Simulation summary

When WTaC [P4/nmm] is calculated with r²SCAN, the shear modulus is 168 GPa and the Young's modulus is 427 GPa.